Calculations on the transition state in the aqueous cleavage of the Si-Cl bond of Si(OSiH3)2(OH)-Cl (a cluster model of SiO2 with leftover Cl) by HF2⁻ (3 further explicit waters, etchant at 1 mol/L, direct path with no adduct; at this point: Si-F forms and Si-Cl breaks) with ωB97M-V/SMD//B3LYP-D4 yield a Si-Cl Wiberg bond order (bond to the leaving group) of 0.68, an intrinsic atomic orbital charge on the central Si of 1.77 e, an intrinsic atomic orbital charge on the leaving Cl of -0.47 e and a Si-F Wiberg bond order (forming bond) of 0.18.

Calculations on the intermediate in the aqueous cleavage of the Si-Cl bond of Si(OH)3-Cl by HF2⁻ (3 further explicit waters, etchant at 1 mol/L, associative path; at this point: adduct) with ωB97M-V/SMD//B3LYP-D4 yield a Si-Cl Wiberg bond order (bond to the leaving group) of 0.47, an intrinsic atomic orbital charge on the central Si of 1.83 e, an intrinsic atomic orbital charge on the leaving Cl of -0.63 e and a Si-F Wiberg bond order (new bond) of 0.48.

With ωB97M-V/SMD//B3LYP-D4, we obtain for the first transition state in the aqueous cleavage of the Si-Cl bond of Si(OSiH3)2(OH)-Cl (a cluster model of SiO2 with leftover Cl) by F⁻ (3 further explicit waters, etchant at 1 mol/L, associative path; at this point: Si-F forms) a Si-Cl Wiberg bond order (bond to the leaving group) of 0.73, an intrinsic atomic orbital charge on the central Si of 1.77 e, an intrinsic atomic orbital charge on the leaving Cl of -0.45 e and a Si-F Wiberg bond order (forming bond) of 0.17.

Calculations on the first intermediate in the aqueous cleavage of the Si-Cl bond of SiCl2(OH)-Cl by water (3 further explicit waters, in pure water, associative path; at this point: adduct) with ωB97M-V/SMD//B3LYP-D4 yield a Si-Cl Wiberg bond order (bond to the leaving group) of 0.79, an intrinsic atomic orbital charge on the central Si of 1.44 e and an intrinsic atomic orbital charge on the leaving Cl of -0.39 e.

Calculations on the intermediate in the aqueous cleavage of the Si-Cl bond of Si(OSiH3)3-Cl (a cluster model of SiO2 with leftover Cl) by acid hydrolysis with H3O⁺ (3 further explicit waters, etchant at 1 mol/L, associative path; at this point: adduct) with ωB97M-V/SMD//B3LYP-D4 yield a Si-Cl Wiberg bond order (bond to the leaving group) of 0.55, an intrinsic atomic orbital charge on the central Si of 1.79 e and an intrinsic atomic orbital charge on the leaving Cl of -0.50 e.